Computed values

gas-phase electron-impact dissociative ionization e + CoCl2(OH) → CoCl2⁺ + OH + 2e; r2SCAN-D4//ωB97X-D3(BJ) (remark: not checked against measurements); reaction threshold energy from thermochemistry at 0 K 12.47 eV
gas-phase dissociative electron attachment e⁻ + AuMe3 → AuMe2 + CH3⁻; PBE0-D3(BJ)//ωB97X-D3(BJ) (remark: not checked against measurements); reaction threshold energy from thermochemistry at 0 K 1.76 eV
gas-phase dissociative ionization e⁻ + B(CH2Ph)Cl2 → BCl2⁺ + CH2Ph + 2 e⁻; ωB97M-V//ωB97X-D3(BJ) (remark: not checked against measurements); reaction threshold energy from thermochemistry at 0 K 11.24 eV
gas-phase dissociative ionization e⁻ + MnMe → Mn⁺ + CH3 + 2 e⁻; r2SCAN-D4//ωB97X-D3(BJ) (remark: not checked against measurements; a ground state's spin is unsure); reaction threshold energy from thermochemistry at 0 K 8.62 eV